We ran DD-r2SCAN on Cr(Si) in diamond cubic silicon (Fd-3m) (total magnetic moment 2 μB for q = 0 and 3 μB for q = -1) (remark: may be a broken-symmetry spin state; such values missed their lab check) and found that its spectral width of the emission at T = 0 K (h⁺ capture, initial q = -1) is 0.11 eV.

When Co(Si) in 4H-silicon carbide (Si(h) site, total magnetization 4 μ_B (q = -1) and 3 μ_B (q = -2)) is calculated with r2SCAN (remark: the spin is unsure; such values missed their lab check), the emission linewidth at 0 K for electron capture by the -1 charge state is 0.33 eV and the spectral width of the emission at T = 0 K (h⁺ capture, initial q = -2) is 0.34 eV.

When a S(O)-v(O) pair in alpha-quartz silica (P3_221) (spin magnetic moments of 1 and 0 μB in charge states +1 and 0, respectively, metastable in charge state 0) is calculated with r2SCAN (remark: one charge is never the lowest (negative U); such values missed their lab check), the emission linewidth at 0 K for electron capture by the +1 charge state is 0.64 eV and the spectral width of the emission at T = 0 K (h⁺ capture, initial q = 0) is 0.65 eV.

When Os(Si) in beta-silicon nitride (total magnetic moment 1 μB for q = -5 and 0 μB for q = -6) is calculated with HISS (remark: an unsure charge correction; such values missed their lab check), the spectral width of the emission at T = 0 K (h⁺ capture, initial q = -6) is 0.54 eV.

When a vacancy of C in C (Fd-3m) (net spin 3 μB at charge -1 and 2 μB at charge -2) is calculated with r2SCAN (remark: such values missed their lab check), the spectral width of the emission at T = 0 K (h⁺ capture, initial q = -2) is 0.22 eV.

When Fe(Hf) in monoclinic hafnium oxide (P2_1/c) (total magnetic moment 5 μB for q = -1 and 4 μB for q = -2) is calculated with HSE06 (remark: such values missed their lab check), the emission linewidth at 0 K for electron capture by the -1 charge state is 0.55 eV.

When Mo(Zr) in monoclinic zirconia (total magnetic moment 0 μB for q = +2 and 1 μB for q = +1) is calculated with HISS (remark: such values missed their lab check), the emission linewidth at 0 K for electron capture by the +2 charge state is 0.61 eV.

We ran HSE06 on N(O) in InGaZnO4 (IGZO) (P2/m) (ordered cations, at the O site with nearest neighbours 2 Ga + 2 Zn (d_avg = 2.03 Å), spin moment 1 μB in the 0 charge state and 0 μB in the -1 charge state) (remark: such values missed their lab check) and found that its spectral width of the emission at T = 0 K (h⁺ capture, initial q = -1) is 0.42 eV.

We ran HISS on C(O) in monoclinic gallium oxide (O site surrounded by 3 Ga atoms averaging 1.91 Å away, m_tot(q = +4) = 0 μB, m_tot(q = +3) = 1 μB, q = +4 not in its ground-state configuration) (remark: it has rearranged away from the named sites; one charge is never the lowest (negative U); an unsure charge correction; such values missed their lab check) and found that its emission linewidth at 0 K for electron capture by the +4 charge state is 0.57 eV.

When Al on Si's site in Si2N2O (Cmc21) (net spin 1 μB at charge 0 and 0 μB at charge -1) is calculated with DD-r2SCAN (remark: such values missed their lab check), the emission linewidth at 0 K for electron capture by the 0 charge state is 0.74 eV.

We ran HISS on Pd(Zn) in wurtzite zinc oxide (total magnetic moment 3 μB for q = +1 and 2 μB for q = 0) (remark: such values missed their lab check) and found that its emission linewidth at 0 K for electron capture by the +1 charge state is 0.45 eV.

When Zr(La) in hexagonal lanthanum oxide (spin magnetic moments of 0 and 1 μB in charge states +1 and 0, respectively, metastable in charge state +1) is calculated with DD-r2SCAN (remark: the host also self-traps holes; such values missed their lab check), the spectral width of the emission at T = 0 K (h⁺ capture, initial q = 0) is 0.51 eV.